First-principles data

Q: What does r2SCAN give for tetragonal TaGaAs (space group P4/nmm, #129)?
A: The K$_{0}$ is 154 GPa.

Q: What does r2SCAN give for rhombohedral TaCN$_{3}$ (space group R-3c, #167)?
A: The K$_{0}$ is 285 GPa.

Q: What does r2SCAN give for monoclinic Cu$_{2}$PdO$_{4}$ (space group C2/m, #12)?
A: The K$_{0}$ is 104 GPa.

Q: What does r2SCAN give for ZrMoO5 (space group C2/c)?
A: The K$_{0}$ is 37 GPa.